First-principles data

According to diffusion Monte Carlo on cohesion (with LDA's fixed nodes), Y4C2SBrCl in P63mc has a DMC cohesive energy of 5.96 eV per atom.
At the diffusion Monte Carlo on cohesion (with LDA's fixed nodes) level, CaF2 in P42/mnm shows a DMC cohesive energy of 5.38 eV per atom. Measurements on CaF2 (Fm-3m) find a cohesive energy of 370.6 kcal/mol, or 5.357 eV per atom.
According to diffusion Monte Carlo on cohesion (with LDA's fixed nodes), calcite-type AlBO3 in R-3c has a DMC cohesive energy of 6.61 eV per atom.
At the diffusion Monte Carlo on cohesion (with LDA's fixed nodes) level, SiNF in Pca21 shows a DMC cohesive energy of 5.69 eV per atom.
According to diffusion Monte Carlo on cohesion (with LDA's fixed nodes), Y2ScZrO5N in P31m has a DMC cohesive energy of 7.27 eV per atom.
At the diffusion Monte Carlo on cohesion (with LDA's fixed nodes) level, BaBe2N2 in I4/mcm shows a DMC cohesive energy of 4.82 eV per atom.
At the diffusion Monte Carlo on cohesion (with LDA's fixed nodes) level, B3N3I2 in Pc shows a DMC cohesive energy of 5.49 eV per atom.
According to diffusion Monte Carlo on cohesion (with LDA's fixed nodes), ordered Mg0.75Zn0.25O in I4/mmm has a DMC cohesive energy of 4.74 eV per atom.
According to diffusion Monte Carlo on cohesion (with LDA's fixed nodes), alpha-BeSO4 has a DMC cohesive energy of 4.88 eV per atom.
At the diffusion Monte Carlo on cohesion (with LDA's fixed nodes) level, CsSrI3 in Pnma shows a DMC cohesive energy of 3.26 eV per atom.
According to diffusion Monte Carlo on cohesion (with LDA's fixed nodes), Al2CS in P-3m1 has a DMC cohesive energy of 5.17 eV per atom.
At the diffusion Monte Carlo on cohesion (with LDA's fixed nodes) level, AgGaTeI2 in Cm shows a DMC cohesive energy of 2.55 eV per atom.
At the diffusion Monte Carlo on cohesion (with LDA's fixed nodes) level, Be15SiB2C6 in Imm2 shows a DMC cohesive energy of 4.84 eV per atom.